According to DFT-r2SCAN, AlIrCo4 (space group F-43m) has a lattice constant a of 6.605 Å, a density of 10.49 g/cm³, a mean distance to the nearest neighbour of 2.455 Å and a mean distance from Al to its 16 nearest neighbours of 2.767 Å.

At the rVV10 level, Br at the S position (site 1 of 4) in Bi5S4SbTe5 (space group #156) (1/12 substitution) shows a substitution energy of -0.21 eV.

At the DFT-r2SCAN level, KLiZnO2 (space group C2/m) shows a lattice constant a of 10.76 Å, a lattice constant b of 3.331 Å and a lattice constant c of 8.196 Å.

At the WC level, Pd3Te8 (space group #148) shows a density of states within about 0.4 eV of the Fermi level of 0.521 states/eV per atom.

At the HISS level, the (110) face of Cs2Pd3S4 (space group #69) (5.4 Å slab) shows an ionization potential of 3.83 eV.

At the AM05 level, ordered Al0.75Ga0.25Te0.25Se0.25S0.5 (space group #6) shows an energy of formation of -0.54 eV per atom.

According to rev-vdW-DF2, SeTa2 (space group #129) has a density of states within about 0.4 eV of the Fermi level of 0.601 states/eV per atom.

According to DFT-PBEsol, Ge3Mn2PdSc3 (space group #38) (remark: not the ground state) has a volume of 16.0 Å³ per atom.